DFT results

rock salt tantalum monocarbide, dilute Si impurity
functional: r²SCAN
remark: it replaces Ta
heat of solution at saturation: 2.56 eV
change of volume: -4.1 Å³ per solute atom

Sr2GaSbO6 (I4/m), Ho on Sr's site, in the growth that favours it most
functional: r2SCAN with HSE06 band edges
formation energy with Fermi level in mid gap: 0.20 eV

triclinic Rb₂Sb₂Se₃S (P1, no. 1), substitutional N on the Se site (N_Se), 1a (0.8, 0.63, 0.46)
functional: HSE
remark: further charges may be stable
transition level above valence band (0/-1): 0.71 eV
transition level below conduction band (0/-1): 1.43 eV

monoclinic Pd₂PbBi (11-1) surface (Cm, no. 8), Pb-terminated, with Pd beneath
functional: r²SCAN
work function: 4.26 eV